Calculated properties

monoclinic Hf4Nb2C3P3 (space group C2/c, No. 15) by r2SCAN => states at the Fermi level per eV per atom of its element (Hf 5d) 0.34, states at the Fermi level per eV per atom of its element (Nb 4d) 0.52, states at the Fermi level per eV per atom of its element (C 2p) 0.078, states at the Fermi level per eV per atom of its element (P 3p) 0.12